{"compound": "CaAg4Ga2", "space_group": "P42/mnm, #136", "method": "DFT (r2SCAN)", "K_0 [GPa]": 79}
{"compound": "Sc3RhO6", "space_group": "R-3", "method": "DFT (r2SCAN)", "K_0 [GPa]": 194}
{"compound": "PbPo", "space_group": "Fm-3m", "method": "DFT (r2SCAN)", "K_0 [GPa]": 39}
{"compound": "Mg2Pt3O8", "space_group": "P63mc, #186", "method": "DFT (r2SCAN)", "K_0 [GPa]": 145}
{"compound": "CdAl4P4Se", "space_group": "R3m, #160", "method": "DFT (r2SCAN)", "K_0 [GPa]": 82}
{"compound": "TiNi2Rh", "space_group": "P4/mmm, #123", "method": "DFT (r2SCAN)", "K_0 [GPa]": 220}
{"compound": "Cd3TeS2", "space_group": "Cc, #9", "method": "r2SCAN+rVV10", "K_0 [GPa]": 55}
{"compound": "Fe3Pt4Cu", "space_group": "P4/mmm, #123", "method": "DFT (r2SCAN)", "K_0 [GPa]": 216}
{"compound": "RhO2", "space_group": "P42/mnm", "method": "DFT (r2SCAN)", "K_0 [GPa]": 256}
{"compound": "Ba3Al2P4", "space_group": "Pnma, #62", "method": "DFT (r2SCAN)", "K_0 [GPa]": 45}
{"compound": "ordered MgTe0.25S0.75", "space_group": "Pm-3m, #221", "method": "DFT (r2SCAN)", "K_0 [GPa]": 69}
{"compound": "NaCr2S4", "space_group": "P2/m, #10", "method": "DFT (r2SCAN)", "K_0 [GPa]": 45}